[r²SCAN+D3(BJ)] SbGaO3 (P4mm, no. 99): electron effective mass = 0.36 m_0
[DFT-PBEsol] Rb4NaH5 (R-3m) (remark: doubtful): electron effective mass = 0.48 m_0
[HISS+SOC] BaTiO3 (Amm2), +5.4% shear strain between [001] and [010]: electron effective mass = 0.72 m_0 [expt.: unstrained BaTiO3 (P4mm): electron mass = 6.5 m_e]
[rVV10] C2H6Br5SeTa (Cmc21, no. 36) (remark: doubtful): electron effective mass = 3.84 m_0